Simulation summary

C (space group Fd-3m), Te on C's site, charge +2, no free-carrier scattering, 1e20 defects/cm³ / PBEsol (partly with r2SCAN force constants) + T-matrix and Boltzmann transport (remark: the same calculation in r2SCAN missed its lab check on dopants that give free carriers; from a small supercell, whose images affect the defect strongly) / average defect scattering rate of 4 THz phonons from the force-constant difference alone: 0.22 ns⁻¹ / average defect scattering rate of 6 THz phonons from the force-constant difference alone: 1.2 ns⁻¹ / average defect scattering rate of 8 THz phonons from the force-constant difference alone: 4.5 ns⁻¹ / average defect scattering rate of 12 THz phonons from the force-constant difference alone: 39 ns⁻¹ / average defect scattering rate of 16 THz phonons from the force-constant difference alone: 170 ns⁻¹ / average defect scattering rate of 24 THz phonons from the force-constant difference alone: 84 ns⁻¹
fluorite calcium fluoride, B atom occupying a F lattice site / DD-RSH-CAM (remark: the host's gap may be too wide) / (0/1-) defect level above the top of the valence band: 9.80 eV / (0/1-) defect level below the bottom of the conduction band: 3.54 eV / (1-/2-) defect level above the top of the valence band: 11.91 eV / (1-/2-) defect level below the bottom of the conduction band: 1.43 eV / (2-/4-) defect level above the top of the valence band: 12.30 eV / (2-/4-) defect level below the bottom of the conduction band: 1.04 eV
H-terminated Si(110) (one H per top-layer Si atom), reaction GeH4 → GeH3* + H* (opening one of the surface's Si-Si bonds), 1.25 nm² cell / HSE06-D3(BJ)//r2SCAN+rVV10 (remark: r2SCAN+rVV10 missed its lab check on barriers) / surface reaction barrier starting from the adsorbed state: 2.52 eV / E_TS relative to the separated reactants: 2.30 eV
a 4-layer stack of MoS2 in AbA BcB CbC BaB stacking, sites lettered from the bottom, anions in capitals / rev-vdW-DF2 with spin-orbit coupling (remark: not checked against measurements) / calculated band-gap energy: 0.97 eV
wurtzite aluminum nitride (space group P6₃mc), Ca atom occupying an Al lattice site, charge -1, atom: Al with 4 N at 1.82 to 1.91 Å, 3.2 Å from the defect / r²SCAN / ground-state Bader charge of Al: 2.39 e / Bader charge difference Δq of Al (defective minus pristine crystal): -0.01 e
amorphous In-Ga-Zn oxide (In:Ga:Zn = 5:1:3), Zn atom (neighbours O at 2.02, 2.03, 2.10, 2.16 and 2.42 Å; H at 1.74 Å; nearest metal Zn at 2.98 Å; 1.74 Å from the defect) at interstitial H (charge 0; as H on metal; nearest metals Zn at 1.7 Å, In at 2.7 Å, In at 2.9 Å, Zn at 2.9 Å and In at 3.5 Å) / LAK on r2SCAN geometries (remark: a learned potential made the glass; the structure isn't a minimum in HSE06; this form is never the stable one in HSE06) / integrated s spin density within the atom's PAW sphere: -0.002 electrons / l = 1 projected spin population in the atom's PAW augmentation sphere: 0.012 electrons / on-site d spin population (PAW sphere): 0.074 electrons
Pd₁₃Ga₅ (space group C2/m), r2SCAN structure, axes b < c < a / HSE06 + Boltzmann transport with a constant mean free path (remark: not checked against measurements) / orbital MR (B ⊥ I, Bλ = 100 T nm, three-axis average): 4.0 % / orbital MR (B ⊥ I, Bλ = 1000 T nm, three-axis average): 80 % / longitudinal orbital magnetoresistance Δρ/ρ at Bℓ = 100 T nm, averaged over three axes: 2.1 % / longitudinal orbital magnetoresistance Δρ/ρ at Bℓ = 1000 T nm, averaged over three axes: 32 %
a free-standing (101) film of 8 cation layers cut from polar orthorhombic (Pca21) Hf0.5Zr0.5O2, polar axis c, Hf and Zr in alternate planes, 1×2 cell, with 1 × (OH⁻ added on the positive face and H⁺ added on the negative face) per 74 Å² cell / r2SCAN+rVV10 (remark: not checked against measurements; includes the effect of the field from its faces' net charge) / slab energy in excess of the bulk crystal and free H₂O at 0 K, divided by the total area of both surfaces: 1.799 J m-2 / formation energy relative to monoclinic P21/c bulk and gas-phase H₂O at 0 K: 555.3 meV per cation / H₂O adsorption energy per pair of charges placed on the faces, relative to the clean slab (negative if exothermic): -3.749 eV